With r2SCAN-L, we obtain for YLuF2Cl4 (C2) a LuFCl2–YFCl2 mixing energy (C2/c endmembers as reference) of 0.390 meV atom⁻¹.